Computed values

| formula | space group | case | theory | remark | result |
|---|---|---|---|---|---|
| α-cristobalite SiO2(101) with a single-silanol density of 4.9 nm⁻² | - | band of the bend of OH bonded to Si (the lower in wavenumber of 2 such; one mode per cell) at the reacting site after the step O-HfCl3* + H2O → O-HfCl2(OH)* + HCl (earlier: HfCl4 binds at O-H and loses Cl as HCl), 1.6 nm² surface cell | rev-vdW-DF2 | such values missed their lab check in r2SCAN+rVV10; the product may have lower forms; less sure, as it couples to atoms that were held | band position (harmonic approximation) 874 cm^-1 |
| diamond cubic Si | Fd-3m | interstitial O, charge 0, C2 symmetry, local vibrational mode: the 2nd highest of 2, mostly of atoms other than the defect's O | RPBE at r²SCAN's lattice | - | harmonic wavenumber for a supercell of 64 lattice sites with single-k-point sampling 603 cm^-1 |